First-principles data

- Ba$_{2}$Pt$_{3}$AgZn$_{4}$ [P$\bar{4}$m2]: r²SCAN spectral reflectance R(λ) at 450 nm 50 %, spectral reflectance R(λ) at 550 nm 53 %, spectral reflectance R(λ) at 633 nm 60 %, spectral reflectance R(λ) at 650 nm 62 %
- C$_{4}$H$_{6}$CuN$_{6}$Na$_{2}$O$_{4}$ [P2/c]: r2SCAN+rVV10 shifted to the HSE06 gap static refractive index n(0) 1.72, high-frequency dielectric constant ε$_{∞}$ 2.94, refractive index at 589 nm 1.77, optical birefringence (λ → ∞) 0.381, birefringence at 589 nm 0.443, Abbe number V$_{d}$ 15
- ScRh2 [Fd-3m]: r²SCAN V$_{zz}$(Sc) 0.00 ×10²¹ V/m², V$_{zz}$(Rh) -4.69 ×10²¹ V/m², Rh quadrupolar asymmetry parameter η$_{Q}$ 0.00
- CaScZrPt$_{2}$ [I$\bar{4}$m2]: r²SCAN shear modulus G 28.6 GPa, modulus of elasticity 78.6 GPa, Poisson coefficient 0.37, volumetric mass density 8.26 g/cm3, incompressibility K 103 GPa, universal anisotropy factor A$_{U}$ 0.31
- CaAg$_{4}$Al$_{8}$Si [P4mm]: r²SCAN V$_{zz}$(Ca) 1.58 ×10²¹ V/m², Ca quadrupolar asymmetry parameter η$_{Q}$ 0.00, Ca NQCC (absolute value) 1.56 MHz, highest ν$_{NQR}$(Ca) 0.333 MHz, V$_{zz}$(Si) -1.61 ×10²¹ V/m², Si quadrupolar asymmetry parameter η$_{Q}$ 0.00
- Ca$_{2}$N$_{2}$S [C2/c]: HSE calculated energy band gap 1.71 eV
- Rb$_{3}$CuHg$_{2}$Cl$_{8}$ [P$\bar{3}$m1]: HSE calculated minimum vertical gap between the valence and conduction bands 1.67 eV, calculated E$_{g}$^SOC 1.64 eV, calculated SOC-corrected minimum direct gap 1.64 eV
- TaPd6Pt [I4/mmm]: r²SCAN spectral reflectance R(λ) at 450 nm 60 %, spectral reflectance R(λ) at 550 nm 62 %, spectral reflectance R(λ) at 633 nm 66 %, spectral reflectance R(λ) at 650 nm 67 %